ωB97M-V/SMD//B3LYP-D4 with no outer waters run on aqueous [Cu(C6H5N3)2(H2O)]⁺, T-shaped, singlet, ligand bound by 2 ring N, protonated at ring N ×2; ligand, in any protonation state: benzotriazole finished: WBI(Cu–N_ring) = 0.25, WBI(Cu–OH₂) = 0.05
binary-encounter-Bethe (BEB) theory on G0W0 levels//ωB97X-D3(BJ) run on gaseous MnCl(CO)5, name: pentacarbonylchloromanganese (remark: not checked against measurements) finished: total cross section for ionization by electron impact at 10 eV = 0.227 Å², total cross section for ionization by electron impact at 12 eV = 1.06 Å², total cross section for ionization by electron impact at 15 eV = 2.46 Å², total cross section for ionization by electron impact at 20 eV = 5.91 Å², total cross section for ionization by electron impact at 30 eV = 12.6 Å², total cross section for ionization by electron impact at 50 eV = 19.1 Å²
r2SCAN ΔSCF on r2SCAN+rVV10 geometries run on clean monoclinic HfO2(001) surface, Si atom (bonded to 4 C) of intact adsorbed SiMe4, adsorption density 0.95 nm⁻² (remark: not checked against measurements; the surface is metastable, as it has a lower form) finished: core-level Si 2p3/2 binding-energy shift (relative to Si bonded to 4 C in gaseous SiMe4) = 0.03 eV, initial-state part of the Si 2p3/2 shift (relative to Si bonded to 4 C in gaseous SiMe4) = 1.04 eV, final-state (screening) part of the Si 2p3/2 shift (relative to Si bonded to 4 C in gaseous SiMe4) = -1.01 eV
r2SCAN on r2SCAN+rVV10 geometries run on bare α-Al2O3(0001), C atom (bonded to 3 H and O; one of 4 alike) of intact adsorbed Ti(OMe)4, coverage 0.73 per nm² finished: ground-state Bader charge of C = 0.47 e, Bader charge on C in the core-hole state, including the charge of the hole = -0.58 e, core-hole-induced increase in the adsorbate's Bader electron count (overestimates CT) = 0.16, spread of the C 1s initial-state shifts across like atoms (highest minus lowest) = 0.16 eV
RPBE on rescaled rev-vdW-DF2 geometries run on H-covered Ru(10-11) surface, hydrogen coverage 15.1 nm⁻² (remark: the same calculation in rev-vdW-DF2 missed its lab check on pure metals) finished: mean adsorption energy per adsorbed H atom w.r.t. ½ H2 in the gas phase, negative if exothermic = -0.39 eV
HSE06 run on zinc-blende InP (F-43m), Cd on In's site next to P on In's site, in its lowest form at each charge finished: P_min (q = 0), lowest principal value of the elastic dipole tensor Pij (P > 0 for expansion) = -8.2 eV, middle principal value of the elastic dipole tensor Pij at q = 0 (positive = expands the crystal) = -7.4 eV, maximum eigenvalue of the elastic dipole tensor Pij for q = 0 (positive = expansive) = 0.6 eV
rev-vdW-DF2 run on clean Ir(111) single-crystal surface, ordered monolayer of the thiol C11H24OS (R-SH → RS* + ½ H2, R = 11-hydroxyundecyl), coverage 3.93 molecules nm⁻², 1 per surface cell (remark: this kind of calculation missed its lab check) finished: adlayer thickness from the outermost atom of the uncoated surface to that of the adsorbates, disregarding hydrogen = 12.5 Å
HSE06 run on 4H-silicon carbide (P6_3mc), Ru interstitial (Ru_i), net magnetization 0 μB (q = 0), 1 μB (q = -1) (remark: one charge is never the lowest (negative U)) finished: (0/−) thermodynamic transition level above the valence band edge = 2.18 eV, (0/−) thermodynamic transition level below the conduction band edge = 0.96 eV
r²SCAN run on B-doped InGaZnO4 (R3m, 11.1% of Zn sites substituted, 1.4×10²¹ cm⁻³), crystal with separate Ga and Zn layers, neutral dopants in a periodic supercell, undoped r2SCAN lattice parameters, Cs site symmetry, without SOC (remark: the same calculation in HSE06 missed its lab check; another form is close in energy, and other methods may prefer it) finished: calculated shift in bandgap energy from the undoped to the doped crystal (host-like band edges) = 0.006 eV
LAK on r2SCAN geometries run on amorphous 1:4:1 indium-gallium-zinc oxide, Ga atom (bonded to 4 O at 1.85 to 1.89 Å), quenched structure 3, no defects (remark: such values missed their lab check; a learned potential made the glass) finished: C_Q(⁷¹Ga) = 16.9 MHz
harmonic transition-state theory on RPBE//rev-vdW-DF2 run on the reaction Mo(C6H6)(CO)3* → Mo(C6H6)(CO)2* + CO* on Mo(110) precovered with 9.1 CO per nm², 1.75 nm² cell (remark: the barrier may be too high, as the path starts above the reactants' lowest state; any barrier to entering the layer is left out; may be too fast, as any rise to the separated fragments isn't counted) finished: log10 of the reactive sticking probability at 300 °C, assuming no blocking by the layer = -15.6
HSE06 run on α-quartz silica, Ge replacing Si next to S replacing O (Ge_Si–S_O), most stable geometry for each charge state (remark: not checked against measurements) finished: Ω_rel at q = 0 = 23.5 Å³, biaxial strain coefficient of the formation energy, (001) plane, tensile strain positive, charge state q = 0 = -90 meV/%, strain sensitivity of the defect formation energy under [100] uniaxial tensile stress, signed minimum over orientations (q = 0) = -68 meV/%, rate of change of the formation energy with uniaxial-stress tensile strain along [100], q = 0, highest value over orientations = -30 meV/%
PBEsol on r2SCAN geometries run on hexagonal palladium silicide (P-62m), La diffusing by the vacancy mechanism, substitutional on the Pd site, paired with V_Pd (remark: not checked against measurements; the host rearranges differently round the pair and the lone vacancy) finished: solute–vacancy binding energy (positive = attractive) = 0.68 eV
r2SCAN+rVV10 run on a shorted capacitor of polar (Pca21) Hf0.5Zr0.5O2 (001) between Ti-ended TiN(111) electrodes, 8 cation planes thick, ordered alloy, rock-salt TiN strained to fit the film, single domain, polarization counted from cubic fluorite, with Ga in place of all the outermost cations and 1/2 O removed for each outermost cation at its top interface, polarized toward the top interface, at the interface that the polarization points away from (remark: not checked against measurements; an interface reacted) finished: distance between the film's outermost cation plane and the first electrode plane = 2.80 Å, electrode rumpling (first atomic layer) = 0.14 Å, areal charge density σ of the nearer electrode half from Bader analysis = 6.24 e/nm², ⟨q_Bader⟩ of the film's outermost O atoms = -1.40 e, largest outward offset of the film's O from its terminal cation layer = 1.70 Å
DD-PBE0 on HSE06 geometries run on hexagonal germanium dioxide, Hf replacing Ge (Hf_Ge), charge +1, spin 1/2, about C1 symmetry, nucleus: Ge with 4 O at 1.71 to 1.85 Å, 1.85 Å from the atom with the most spin finished: ⁷³Ge quadrupolar coupling constant = -67.7 MHz, Voronoi spin population of the atom = -0.009 electrons
LAK on r2SCAN geometries run on amorphous 2:1:3 indium-gallium-zinc oxide, O atom (bonded to 1 In and 3 Zn; 3.66 Å from the defect) at an O vacancy (charge +2; the missing O was bonded to 3 In and 1 Zn; nearest metals In at 2.1 Å, In at 2.4 Å, In at 2.7 Å, Zn at 2.8 Å and Zn at 3.4 Å) (remark: such values missed their lab check; a learned potential made the glass; includes a lasting rearrangement of the glass; the sign means little, as η is near 1) finished: nuclear quadrupole coupling constant C_Q of ¹⁷O = 2.39 MHz
HSE06 on r2SCAN+rVV10 geometries run on a free-standing (001) film of 6 cation layers cut from non-polar orthorhombic (Pbcn) ZrO2, indexed on a 5.0 × 5.6 × 5.2 Å cell, with 1 H2O taken up on each face per 28 Å² cell (remark: the same calculation in r2SCAN+rVV10 missed its lab check; the Pbcn crystal isn't quite a minimum; it may have no barrier to the lower form; only metastable) finished: γ_surf (mean of both faces, relative to the crystal and free H2O at 0 K) = 0.68 J m⁻²
HSE06 run on amorphous Al2O3 on the (-201) surface of β-Ga2O3, O atom (bonded to 3 Al at 1.80 to 1.90 Å; 2.9 Å from the defect's centre; 4.5 Å into the amorphous Al2O3 from the interface) at an O vacancy (charge 0; 1.9 Å into the amorphous Al2O3 from the interface) in a stack (remark: one small model of the interface; the glass has partly ordered) finished: IAO atomic charge of oxygen in the electronic ground state = -0.91 e
r²SCAN run on hexagonal aluminum nitride (P6_3mc), substitutional Ca on the Al site at a mixed-type threading dislocation with b = a + c, b = 1/3⟨11-23⟩, line direction [0001], slip plane (1-100), lowest-energy core found, one defect every 10.0 Å along the line (remark: not checked against measurements) finished: charge transition level ε(0/-1) at the dislocation core, relative to the bulk VBM = 1.36 eV, ε(+1/0) − E_VBM in the bulk = 0.11 eV, ε(0/-1) − E_VBM in the bulk = 0.57 eV
RPBE//rev-vdW-DF2 run on the reaction AlH(CH3)2* → Al(CH3)2* + H* on Al/Co-terminated CoAl(110) precovered with 17.6 Co per nm², 0.91 nm² cell (remark: may include the slab's own magnetism; no saddle, as the path falls straight to the products; a reactant or product has no intact minimum; further bonds break past the saddle) finished: highest energy on the proposed pathway, relative to the vapour-phase reactant = -0.15 eV
ωB97M-V/SMD//B3LYP-D4 run on Si-O bond breaking by F⁻ (aqueous, SiO_xN_y cluster model Si(OH)3-OSi(NH2)3), explicit solvation by 3 further H2O, 1 mol dm⁻³ etchant, by an associative mechanism (remark: this method missed its lab check) finished: contribution of the gas-phase electronic energy to Δ‡G at T = 25 °C = -77.9 kJ/mol, implicit solvation term in ΔG‡ (25 °C) = 54.7 kJ/mol, zero-point energy contribution to the Gibbs free energy of activation at 25 °C = 18.2 kJ/mol, thermal enthalpy contribution to the Gibbs free energy of activation at 25 °C = -7.2 kJ/mol, entropy correction (-TΔS) to the Gibbs activation energy at 25 °C = 71.4 kJ/mol
r²SCAN run on wurtzite ZnO (P63mc), Ag on Zn's site next to interstitial Li, charge +1, Cs symmetry, local vibrational mode: the 4th highest of 5, mostly of atoms other than the defect's Li, in a phonon gap (remark: its lab check passed, but had no case like this) finished: harmonic isotope shift for ⁷Li → ⁶Li substitution at the defect Li site = 1.0 1/cm
r²SCAN run on amorphous oxide of Ga and Zn in the atomic ratio 5:1, O atom (bonded to 3 Ga; 3.83 Å from the defect) at an O vacancy with two H 2.7 and 4.2 Å away (charge +2; as one H on metal and a hydroxyl; the missing O was bonded to 3 Ga; the metals nearest to the vacant site are Ga at 2.0 Å, Ga at 2.1 Å, Ga at 2.4 Å, Ga at 2.8 Å and Ga at 3.4 Å) (remark: such values missed their lab check; a learned potential made the glass) finished: nuclear quadrupole coupling constant C_Q of ¹⁷O = 5.71 MHz, η (EFG) = 0.28
LAK ΔSCF on r2SCAN geometries run on monoclinic HfO2(001) slab confined between the (001) faces of two Ti3AlC electrodes, O atom (bonded to 2 Hf at 2.01 to 2.02 Å and 1 Ti at 2.11 Å; 2.9 Å from the defect's centre; 2.1 Å into the monoclinic HfO2(001) from the electrode's outer plane) at interstitial B (0.6 Å outside the electrode's outer plane) in a stack (remark: atoms' shifts narrowly missed their lab check; one small model of the interface; the stack's own moments are left out) finished: change in the same atom's O 1s binding energy on introducing the defect = -0.26 eV